- substitutional Hf at the Si site 4.4 Å below the Co/Si-terminated CoSi(100) surface: RPBE on rescaled rev-vdW-DF2 geometries (remark: the same calculation in rev-vdW-DF2 missed its lab check on pure metals; the clean slab may be magnetic) ΔE_sub (Hf from Hf(s), Si to Si(s)) 1.09 eV
- Sb in place of one Si atom 1.5 Å below the Si-terminated IrSi(011) surface, axes b < a < c: RPBE on rescaled rev-vdW-DF2 geometries (remark: the same calculation in rev-vdW-DF2 missed its lab check on pure metals; metastable, as the impurity lies lower away from the site) substitutional incorporation energy (Sb source: gaseous SbH₃ minus 3/2 H₂, Si sink: crystalline Si) 0.58 eV
- substitutional W at the Ni site 5.0 Å below the Ni/Si-terminated NiSi(010) surface, b < a < c setting: BEEF-vdW on rescaled rev-vdW-DF2 geometries (remark: the same calculation in rev-vdW-DF2 missed its lab check on pure metals) substitution energy of W for Ni relative to solid W and ferromagnetic bulk Ni 2.08 eV
- one copper atom incorporated on the nickel sublattice of NiSi₂ at 0.7 Å below the silicon-terminated (111) face: RPBE on rescaled rev-vdW-DF2 geometries (remark: the same calculation in rev-vdW-DF2 missed its lab check on pure metals) substitution energy of Cu for Ni relative to solid Cu and ferromagnetic bulk Ni 1.48 eV, E_seg (vs. equivalent site 3.8 Å deep, negative when this site is preferred) -0.32 eV